Calculated properties

| formula | functional | remark | relative energy of substitutional Y, referenced to the most stable Y state there [eV] | energy of the Y–vacancy pair on the Ir lattice sites above the Y ground-state configuration there [eV] |
|---|---|---|---|---|
| Y migration in bulk fcc Ir | RPBE | the same calculation in r2SCAN missed its lab check | 0.00 | 1.13 |